La2Al3Si [Pmm2]
functional: HSE
volume: 24.1 Å3/atom

rhombohedral La2MnSn [#160]
functional: PET-OMat-S (machine-learned potential)
remark: not the ground state
volume: 28.2 Å3/atom

orthorhombic Ti2Rh2CoNi3 [#69]
functional: MACE-MPA-0 (machine-learned potential)
formation enthalpy: -0.51 eV/atom

K2NiF4-type Ba2ZrO4
functional: evGW@r²SCAN
computed lowest direct bandgap: 5.456 eV

tetragonal ordered Cs0.5Rb0.5NaSe0.5Te0.5 [#99]
functional: HSE
computed bandgap: 2.80 eV

orthorhombic InAl2NP2 [#44]
functional: r²SCAN
volume: 18.3 Å3/atom

rhombohedral MgCaO2 [#166]
functional: vdW-DF2
volume: 12.1 Å3/atom

tetragonal Pb4ZnS3Se2 [#107]
functional: optB88-vdW
volume: 27.5 Å3/atom

hexagonal BaPt4Au [#187]
functional: HSE
formation enthalpy: -0.55 eV/atom

TaSi2C3 [P3m1], -1% uniaxial strain along [0001]
functional: HSE
computed bandgap: 0.00 eV

orthorhombic SrYAgSe3 [#63]
functional: MACE-MPA-0 (machine-learned potential)
volume: 26.0 Å3/atom

AlSb [P63/mmc], -1% biaxial strain in the (0001) plane
functional: LDA
electronic density of states near the Fermi level (within about 0.2 eV): 0.386 states/eV per atom
Fermi-surface average of vF: 7.682 10⁵ m/s
mean in-plane stress (negative in compression): -0.760 GPa

tetragonal ordered Ga0.2Al0.8As0.4Sb0.6 [#119]
functional: r²SCAN
a-axis length: 4.239 Å
c-axis length: 29.79 Å
ρ_calc: 4.298 g/cm³
nearest-neighbor distance averaged over all atoms: 2.577 Å

monoclinic LaHTeSe [#6]
functional: rVV10
remark: without LO-TO splitting
top zone-centre optical mode: 2212 1/cm

Ga7AlSb8 [R3m]
functional: GGA-PBEsol
remark: doubtful: the gap is so narrow that the bands may be crossed or inverted
computed bandgap: 0.08 eV

CsCl-type ruthenium monosilicide, [110]–[001] shear strain: +1.12%
functional: r²SCAN
remark: without LO-TO splitting
top zone-centre optical mode: 249 1/cm